Computed values

H/Si(111) at a coverage of one H on every top-layer Si atom, etch step (*Si)2Si(OH)2 + H2O(g) → (*Si)Si(OH)3 + *SiH (H2O breaking the Si-Si back bond; once the site has reacted with 1 H2O), 1.15 nm² surface cell by transition-state theory on r²SCAN+rVV10 (remark: this method missed its lab check on barriers) => log₁₀ of the barrier-crossing rate (s⁻¹ per free site) from the gas phase at 25 °C and 1 Torr -13.0, log₁₀ of the barrier-crossing rate (s⁻¹ per free site) from the gas phase at 250 °C and 1 Torr -6.9, log₁₀ of the barrier-crossing rate (s⁻¹ per free site) from the gas phase at 600 °C and 1 Torr -3.6, base-10 logarithm of the first-order rate constant in s⁻¹ for reaction of the adsorbed reactant at 25 °C -9.9, base-10 logarithm of the first-order rate constant in s⁻¹ for reaction of the adsorbed reactant at 250 °C -0.8, base-10 logarithm of the first-order rate constant in s⁻¹ for reaction of the adsorbed reactant at 600 °C 4.0
OH-terminated α-cristobalite SiO₂(101), 4.9 single SiOH/nm², reaction Ge-O-H* + HfCl4 → Ge-O-HfCl3* + HCl (next cycle's ligand exchange; following O-H* + GeCl4 → O-GeCl3* + HCl and then O-GeCl3* + H2O → O-GeCl2(OH)* + HCl and then O-GeCl2(OH)* + H2O → O-GeCl(OH)2* + HCl and then O-GeCl(OH)2* + H2O → O-Ge(OH)3* + HCl; the grafted Ge is bonded to one O of the surface), 1.63 nm² surface cell by transition-state theory on RPBE//r²SCAN+rVV10 (remark: r2SCAN+rVV10 missed its lab check on barriers; the products lie above the transition state) => log10 r (r in s⁻¹ per free site), from the gas phase at 1 Torr and 300 °C -4.8, log10 r (r in s⁻¹ per free site), from the gas phase at 1 Torr and 400 °C -3.9, log₁₀ of the first-order rate constant for reaction from the adsorbed state, in s⁻¹, at 100 °C 3.3, log₁₀ of the first-order rate constant for reaction from the adsorbed state, in s⁻¹, at 200 °C 5.4